First-principles data

DFT-r2SCAN run on InP (space group F-43m) doped with O to 1.2×10²¹ cm⁻³ (6.25% substitution of P), non-SOC calculation, ordered array of charge-neutral dopants, undoped r2SCAN+rVV10 cell parameters (remark: not checked against measurements; its carriers are neither clearly free nor bound) finished: shift of the valence band maximum on doping, referenced to the host atomic cores = -0.121 eV, spectral weight retained by the valence band edge = 87 %, O contribution to the valence band maximum = 1.8 %
HSE06 (relaxed in HSE06) run on one added water molecule (whole or as two hydroxyls) in amorphous In-Ga-Zn oxide (In:Ga:Zn = 1:3:6), at a site beside a void where it rests at charge 0 as two hydroxyls, with O bonded to Zn at 1.93 Å, Zn at 1.93 Å, and O bonded to Ga at 1.86 Å, Zn at 1.92 Å (remark: a learned potential made the glass; not checked against measurements, and a related check on crystals missed; one site in one model; includes a lasting rearrangement of the glass) finished: energy of the hydroxyl pair with respect to the undissociated molecule = -0.62 eV
HSE06 + Boltzmann transport with a constant mean free path run on Li3Pd (Fm-3m), r2SCAN structure (remark: the same calculation in r2SCAN missed its lab check) finished: low-field ordinary Hall constant at 295 K (positive if hole-like) = 2.78 ×10⁻¹⁰ m³/C
PBEsol on HSE06 geometries run on Si (silicon), substitutional Ga impurity paired with a Fe interstitial defect, charge 0, spin 3/2, about C3v symmetry, nucleus: Fe with 9 Si at 2.44 to 2.80 Å and 1 Ga at 2.49 Å, part of the defect and with the most spin (remark: transition-metal guests' couplings missed their lab check; the orbital term is left out, and may be large) finished: isotropic ⁵⁷Fe hyperfine coupling constant A_iso = -11.5 MHz, anisotropic ⁵⁷Fe hyperfine coupling constant b (A∥ = a + 2b) = 2.23 MHz
PBE0-D3(BJ) on r2SCAN+rVV10 geometries run on Si₃N₄ glass, reaction Si-N + H2S → Si-SH + H-N of one molecule with one Si-N bond, at a typical Si–N–Si linkage of 129°, breaking bond 1.65 Å, target Si bonded to 4 N, leaving N to 2 Si (remark: the same calculation in r2SCAN+rVV10 missed its lab check on reaction energies; a learned potential made the glass; other bonds change too; the attacked bond doesn't fully break) finished: ΔE_rxn (vs. free molecule + empty glass, negative = favourable) = 1.74 eV
HSE06-D3(BJ)//r2SCAN+rVV10 run on fluorinated monoclinic HfO₂(1̄11) surface at a F coverage of 18.3 nm⁻², reaction Hf* + 4 F* + 3 Si(CH3)3(OCH3)(g) → Hf vacancy + HfF(OCH3)3(g) + 3 SiF(CH3)3(g) at a top Hf atom (originally bonded to already come out onto the surface, 6.3 Å from its site, and has 6 F), restructured surface, 1.31 nm² supercell (remark: r2SCAN+rVV10 missed its lab check on which materials etch; the surface has many rebuilt forms, and lower ones may exist; the surface is metastable, as it has a lower form) finished: energy change of the overall reaction per etched atom = 2.30 eV
a collision-limit estimate on PBE0-D3(BJ) run on gas-phase reaction Ge(NMe2)3(OH) → Ge(NMe2)3 + OH (remark: not checked against measurements) finished: log10 k_∞ (s⁻¹), upper bound, 200 °C = -27.2, log10 k_∞ (s⁻¹), upper bound, 300 °C = -19.3, log10 k_∞ (s⁻¹), upper bound, 400 °C = -13.8
scalar-relativistic MP2 run on H–Sr pair (neutral atoms, isolated), most stable electronic state found, E = 0 for the dissociated atoms (remark: not checked against measurements) finished: interatomic potential at 1.3 Å = 3.386 eV, interatomic potential at 1.4 Å = 1.857 eV, interatomic potential at 1.5 Å = 0.729 eV, interatomic potential at 1.6 Å = -0.091 eV
HSE06 on r2SCAN geometries run on 1.5×10²¹ cm⁻³ As-doped Si₃Ge (P-4m2 host, Si-site dopant fraction 4.17%), ordered alloy, periodic array of neutral dopants, site beside 2 Si and 2 Ge, at the undoped r2SCAN lattice, site symmetry mm2, no spin-orbit coupling (remark: not checked against measurements; another form is close in energy, and other methods may prefer it) finished: shift of the valence band maximum on doping, referenced to the host atomic cores = -0.097 eV, spectral weight retained by the valence band edge = 98 %, As contribution to the valence band maximum = 3.1 %, shift of the conduction band minimum on doping, referenced to the host atomic cores = -0.110 eV, unfolded weight at the conduction band edge E_c = 99 %, arsenic character of the conduction band edge = 2.9 %
ωB97M-V/SMD//B3LYP-D4 with no outer waters run on aqueous [Ni(H3SiO4)(H2O)5]⁺, octahedral, triplet, ligand bound by 1 O, protonated at O ×3; ligand, in any protonation state: silicate finished: Wiberg bond index (WBI) for Ni–O(ligand) = 0.23, lowest Ni–H2O bond order (Wiberg) = 0.15, highest Wiberg bond index (WBI) between Ni and a coordinated water molecule = 0.16
HSE06//r2SCAN+rVV10 run on hydroxylated rutile SnO2(110), with 4.7 terminal OH and 4.7 bridging OH per nm², after adsorbing 3.1 HF per nm², 1.29 nm² slab cell (remark: sensitive to the slab's thickness) finished: HOMO level of the slab's upper half relative to vacuum = -8.27 eV, CBM of the slab's upper half vs. vacuum = -4.93 eV
DFT-HSE06 run on H_i point defect near the interface of a-Al₂O₃ on a-In₃GaZn₂O₈, within amorphous Al₂O₃, 3.2 Å off interface 1, attached to 1 O in charge state q = +1, to 3 Al in charge state q = -1 (remark: one site in one model; one charge is only metastable; this method missed its lab check) finished: E_t − E_v (+1/-1), a-Al₂O₃ = 3.79 eV, CTL (+1/-1) depth below the a-Al₂O₃ CBM = 1.64 eV
PBEsol on HSE06 geometries run on alpha-Al2O3 (R-3c), Mg on Al's site, charge 0, spin 1/2, about C1 symmetry, nucleus: O with 4 Al at 1.88 to 2.04 Å, 2.46 Å from the atom with the most spin finished: isotropic hyperfine parameter a for ¹⁷O = -12.5 MHz, ¹⁷O anisotropic HFCC A_aniso (A∥ = A_iso + 2A_aniso) = -29.4 MHz, quadrupolar coupling constant χ of oxygen-17 = -1.39 MHz, spin-up minus spin-down electron count in the atom's Voronoi cell = 0.183 electrons
LAK ΔSCF on r2SCAN geometries run on amorphous 2:2:1 indium-gallium-zinc oxide, In atom (neighbours O at 2.11, 2.12, 2.14, 2.17 and 2.18 Å; nearest metal Zn at 3.13 Å; 3.02 Å from the defect) at interstitial H (charge +1; as a hydroxyl; nearest metals In at 2.5 Å, In at 2.7 Å, In at 2.7 Å, In at 2.7 Å and Zn at 2.7 Å) (remark: not checked against measurements; a learned potential made the glass; includes a lasting rearrangement of the glass; without the cell's charged background, about 0.2 eV higher per unit of positive charge) finished: In 3d core-level shift (CLS) from the mean In binding energy in the pristine film = 0.14 eV
RPBE//r2SCAN+rVV10 run on bare RuO₂(110) surface, inhibitor layer of aniline (bound by aniline → C6H6N* + H*), in-plane cell area 1.18 nm² (remark: r2SCAN+rVV10 missed its lab check on layers' densities and losses; another form of the layer is likelier; its electronic state is in doubt) finished: maximum coverage before sites run out or added molecules gain over 0.6 eV less than the first = 1.7 molecules per nm²
r2SCAN+rVV10//rev-vdW-DF2 run on SiHCH₃* → CH₃* + SiH* on Si-terminated C54-TiSi₂(111) (remark: not checked against measurements) finished: reaction energy relative to isolated adsorbed species, without coadsorbate interactions = 0.38 eV
HSE06 on r2SCAN geometries run on a-InGaZnO₄ at a low density of 5.24 g/cm³, Zn atom (bonded to 4 O; 3.71 Å from the defect) at an O vacancy (charge 0; the missing O was bonded to 2 Ga and 1 Zn; nearest metals Ga at 1.5 Å, Ga at 1.6 Å, Zn at 1.9 Å, Zn at 3.1 Å and Ga at 3.7 Å) (remark: such values missed their lab check; a learned potential made the glass) finished: QCC C_Q for Zn-67 = 27.0 MHz
PBEsol on HSE06 geometries run on Si₃N₄ layer on the (001) surface of silicon, model's 2 Si atoms bonded to three Si and one H in the Si in a stack (remark: atoms' shifts narrowly missed their lab check; one small model of the interface; the frozen core made Si's shifts 12% too large in test molecules) finished: mean initial-state Si 2p binding energy shift relative to the average in the Si interior = 0.00 eV, minimum initial-state ΔBE(Si 2p) vs. mean line in the Si interior = -0.11 eV, Si 2p ΔBE_max (initial state, vs. Si-interior mean) = 0.11 eV
ωB97M(2)//PBE0-D3(BJ) run on gas-phase reaction Hf(NH2)3(NMe2) → Hf(NH2)3 + NMe2 (remark: not checked against measurements; a structure keeps a stray imaginary mode) finished: bond dissociation enthalpy (BDE) at 298 K = 393.9 kJ/mol
B2GP-PLYP-D3(BJ)//ωB97X-D3(BJ) run on the gas-phase dissociative ionization e⁻ + BH(OiPr) → B(OiPr)⁺ + H + 2 e⁻ (remark: not checked against measurements) finished: thermodynamic energy threshold E_thr at 0 K = 10.79 eV
r2SCAN+rVV10 run on polar orthorhombic (Pca21) ZrO2 with Sr on 3.12% of the cation sites and compensating vacancies on 1.56% of the O sites, (001) film at 0% biaxial strain, one quasi-random Zr31SrO63 cell finished: mean BEC of Sr = 2.65 e, mean BEC of Zr = 5.35 e, mean BEC of O = -2.67 e
ωB97M-V/C-PCM//B3LYP-D4 run on NH₃-mediated Hf–O bond scission in the HfO₂ model cluster Hf(OH)₃-OHf(OH)₃ in water, 3 extra explicit H2O, [etchant] = 1 M, incoming ligand coordinates to the metal first (remark: this method missed its lab check; the metal has fewer neighbors than in many solids, so may react far more easily than its film; the metal may hold too few waters; ωB97M-V's barriers on metals are below measured ones; forms with a further bridge, which can be much lower, were left out) finished: Gibbs free energy of activation ΔG‡ at 25 °C for the greatest climb from the reactants or any previously reached minimum = 79.0 kJ/mol, log10 of the reaction rate per bond in 1/s from the Eyring equation at 25 °C with 1 M etchant = -1.0
HSE06-D3(BJ) on r2SCAN+rVV10 geometries run on one F atom on free-standing monolayer h-BN with a four-atom hole (one N and its three neighbours) whose 6 rim atoms are replaced by O (remark: barely checked against measurements) finished: adsorption energy E_ads at the most favourable site (referenced to the free atom, positive means bound) = 1.38 eV, energy relative to ½ F2 (at its deepest site) = -0.62 eV, energy relative to an adatom on the pristine sheet (at its deepest site) = -0.29 eV
DFT-PBEsol run on polar Pca2₁ phase of HfO₂ with 6.25 cat.% Sr and compensating vacancies on 3.12% of O sites, (111) layer strained biaxially by +2%, random alloy modelled by a single Hf₃₀Sr₂O₆₂ SQS, no domain walls, long axis as 1 and polarization direction as 3, fluorite taken as the nonpolar reference (remark: not checked against measurements; the polar phase is strongly distorted) finished: elastic tensor component C44 = 71 GPa, elastic tensor component C55 = 51 GPa, elastic tensor component C66 = 51 GPa
PBE0-D3(BJ) run on gaseous W(C6H6)(CO)3 finished: dipole moment μ = 6.10 D, highest occupied molecular orbital eigenvalue, ε_HOMO = -6.12 eV, calculated HOMO-LUMO energy gap = 4.60 eV, ZPVE = 336.1 kJ/mol, molar entropy under standard conditions of pressure, 298 K = 453 J/(mol K), strongest IR band position (harmonic) = 2025 cm⁻¹
HSE06 + Boltzmann transport with a constant mean free path run on Mn5Si3-type Zr5Si3 (P63/mcm), r2SCAN structure (remark: the same calculation in r2SCAN missed its lab check; a component's sign depends on the scattering that is assumed) finished: 295 K ordinary Hall coeff. (low field, B along a, − for electrons, + for holes) = 0.530 ×10⁻¹⁰ m³/C, low-field ordinary R_H (295 K, H ∥ c) = 11.4 ×10⁻¹⁰ m³/C, directionally averaged low-field Hall coefficient R_0 at T = 295 K = 4.17 ×10⁻¹⁰ m³/C
r2SCAN+rVV10 run on Zn-doped wurtzite BeO with Zn on 8.33% of cation sites, stress-free, Be₄₄Zn₄O₄₈ SQS supercell, one configuration finished: effective coordination number of beryllium = 4.0, average first-shell bond length of Be = 1.653 Å, effective coordination number of zinc = 4.0, average first-shell bond length of Zn = 1.893 Å, effective coordination number of oxygen = 3.8, average first-shell bond length of O = 1.659 Å
ωB97M-V/C-PCM//B3LYP-D4 run on the aqueous cleavage of the Si-O bond of Si(OSiH3)2F-OSiH3 (a cluster model of SiO2) by water, 3 further explicit waters, in pure water, associative path (remark: this method missed its lab check) finished: Gibbs free energy of activation ΔG‡ at 25 °C for the greatest climb from the reactants or any previously reached minimum = 77.3 kJ/mol, decadic logarithm of the Eyring–Polanyi rate per bond in s⁻¹ at 25 °C in neat water = -0.7
r2SCAN+rVV10 run on fluorosilicate glass (SiOF) with 7 atomic percent fluorine (model composition Si₃₆F₈O₆₈), reaction Si-O + H2O → Si-OH + H-O of one molecule with one Si-O bond, one typical scissile bond of 1.63 Å in the bare host, first coordination shell of the Si to be attacked: 4 O, of the leaving O: 2 Si subtending 130° (remark: the glass is a bond-switching model) finished: QTAIM charge of the attacked Si center = 3.27 e, QTAIM charge of the leaving O atom = -1.63 e
DFT-r2SCAN run on amorphous 1:1:4 indium-gallium-zinc oxide, Zn atom (bonded to 4 O; 2.66 Å from the defect) at interstitial H (charge -1; as a hydroxyl; nearest metals In at 2.5 Å, Zn at 2.7 Å, Zn at 2.7 Å, Zn at 2.7 Å and Zn at 2.7 Å) (remark: such values missed their lab check; a learned potential made the glass; metals trap two of the electrons, and in HSE06 such forms are almost never as stable as charge +1; includes a lasting rearrangement of the glass; the sign means little, as η is near 1) finished: QCC C_Q for Zn-67 = -22.4 MHz, η (EFG) = 0.96
LAK on r2SCAN geometries run on amorphous In-Ga-Zn oxide (In:Ga:Zn = 2:1:1), Zn atom (neighbours O at 1.92, 1.93, 2.01 and 2.02 Å; nearest metal Zn at 2.83 Å; 2.23 Å from the defect) at interstitial H (charge +1; as a hydroxyl; nearest metals Zn at 2.2 Å, Ga at 2.4 Å, Zn at 2.4 Å, In at 2.6 Å and In at 2.8 Å) (remark: such values missed their lab check; a learned potential made the glass) finished: QCC C_Q for Zn-67 = 15.6 MHz, η (EFG) = 0.59
transition-state theory on rev-vdW-DF2//r2SCAN+rVV10 run on clean Si(001)-2×1, with one C atom just under the site, reaction AsH3(g) → AsH2* + H* (dissociative adsorption) at the two atoms of one dimer (bare Si and bare Si), 2.36 nm² cell (remark: r2SCAN+rVV10 missed its lab check on barriers) finished: log10(rate/s⁻¹) per free site from the gas at 1 Torr, 400 °C = 3.7, log10(rate/s⁻¹) per free site from the gas at 1 Torr, 600 °C = 3.5, log10(rate/s⁻¹) per free site from the gas at 1 Torr, 800 °C = 3.4, log10(rate/s⁻¹) per free site from the gas at 1 Torr, 1000 °C = 3.3, log10 of the rate coefficient in s⁻¹ for crossing the barrier out of the adsorbed state at 400 °C = 9.5, log10 of the rate coefficient in s⁻¹ for crossing the barrier out of the adsorbed state at 600 °C = 10.2